{"formula": "P substituting for Co at the Σ9 (221)[1-10] symmetric tilt grain boundary in fluorite CoSi2", "case": "most stable site, solute coverage of 1 atom per 1.27 nm²", "xc": "r2SCAN", "r_min(P–Si) measured from the solute [Å]": 2.23, "r_min(P–Co) measured from the solute [Å]": 2.49, "net atomic charge of the P solute (Bader) [e]": -1.63, "Voronoi volume VV of solute P [Å³]": 13.0}